First-principles data

Formula & Symmetry & Case & Functional & Remark & Result \\
\hline
BN & F-43m & interstitial C, charge +1, 1 unpaired electron, no free-carrier scattering, 1e20 defects/cm³ & HSE06 (partly with r²SCAN force constants) + T-matrix and Boltzmann transport & the same calculation in r2SCAN missed its lab check on dopants that give free carriers; the defect's scattering is probably a little low; leaves out scattering by the defect's spin or reorientation; from a small supercell, whose images affect the defect strongly & mean phonon-defect scattering rate (3 THz) 0.34 ns⁻¹; mean phonon-defect scattering rate (4 THz) 1.2 ns⁻¹; mean phonon-defect scattering rate (6 THz) 9.0 ns⁻¹; mean phonon-defect scattering rate (8 THz) 53 ns⁻¹; mean phonon-defect scattering rate (12 THz) 220 ns⁻¹; mean phonon-defect scattering rate (16 THz) 150 ns⁻¹ \\
diamond-cubic Ge & Fd-3m & Cu on Ge's site, net spin 2 μB at charge -1 and 1 μB at charge -2 & r2SCAN & the spin is unsure; depends on the cell's size; such values missed their lab check & emission width at 0 K (hole capture at charge -2) 0.04 eV \\